Calculated properties

formula & symmetry & system & functional & result \\
\hline
C$_{14}$H$_{10}$P$_2$ & P2$_1$/c, no. 14 & - & r²SCAN+D3(BJ) & V/N 11.0 Å³ per atom \\
SrCa$_3$Cu$_4$ & P3m1, no. 156 & under uniaxial strain of -2% in the [1$\bar{1}$00] direction & PET-OMAD-S (machine-learned potential) & V/N 26.6 Å³ per atom \\
RbMgAgTe$_2$ & I$\bar{4}$m2, no. 119 & - & AM05 & Hill shear modulus 9.55 GPa; E$_{Hill}$ 24.77 GPa; c$_{11}$ 50.27 GPa; c$_{12}$ 6.34 GPa; c$_{13}$ 10.28 GPa \\
ScPt$_5$In$_2$ & I4/mmm, no. 139 & - & GGA-PBEsol & formation energy -0.71 eV per atom \\